Compound; Case; Method; Shortest Co-Ni distance [Å]; Shortest Co-Al distance [Å]; Bader charge of the Co solute [e]; Expansion normal to the boundary, relative to the clean one [Å]
cobalt replacing aluminum at a Σ5 (210)[001] symmetrical tilt boundary in CsCl-structured NiAl; 1.36 solute atoms per nm²; r2SCAN; 2.51; 2.64; -0.29; -0.03